Simulation summary

thermal (plasma-free) ALD of Ru on Ru(10$\bar{1}$1), Ru(chd)(CO)$_{3}$ + O$_{2}$ chemistry, doses: 10 Pa for 2 s then 100 Pa for 10 s, with 5 s purges, chd: 1,3-cyclohexadiene
functional: a mean-field microkinetic model on r2SCAN+rVV10//rev-vdW-DF2 (worse than guessing on published processes)
remark: this model missed its lab check; the precursor already loosens a ligand as it lands; the model has no sink for the precursor's carbon, so any that stays limits growth; saturation is unsure, as dense layers rebuild the surface; unlimited, CVD-like growth from an endless supply of gas, with solid C favoured
net Ru growth per cycle (400 °C): 120000 atoms/nm²

Cl/Rh(110) (single adatom)
functional: transition-state theory on r2SCAN+rVV10 with PBEsol's prefactor
remark: this method missed its lab check on barriers; the slab's magnetism may be an artefact
rate per path of hopping in the easiest direction (25 °C): 6.2e+08 s⁻¹
rate per path of hopping in the easiest direction (100 °C): 3.8e+09 s⁻¹
rate per path of hopping in the easiest direction (250 °C): 3.1e+10 s⁻¹
rate per path of hopping in the easiest direction (400 °C): 9.8e+10 s⁻¹

V_O near the interface of orthorhombic Hf$_{0.5}$Zr$_{0.5}$O$_{2}$ with its (100) face on amorphous SiO$_{2}$, depth 0.7 Å into o-Hf$_{0.5}$Zr$_{0.5}$O$_{2}$ measured from interface 1, 1 Hf + 1 Zr coordination
functional: HISS
remark: one site in one model; a lower state of another sort isn't counted; the same calculation in HSE06 missed its lab check
transition level above valence band of orthorhombic Hf0.5Zr0.5O2 (+2/+1): 5.05 eV

SiHCl2 adsorbed on Ni-terminated δ-Ni2Si(100) (axes b < a < c) precovered with 5.7 CO per nm², 1.05 nm² cell
functional: optB88-vdW//rev-vdW-DF2
remark: the same calculation in rev-vdW-DF2 missed its lab check on clean surfaces; the layer rearranges into a higher form than its reference, and a lower one may exist
formation energy (against HCl(g), SiH4(g) and H2(g)): -2.84 eV
change in adsorption energy from the clean surface (positive if weaker): 0.40 eV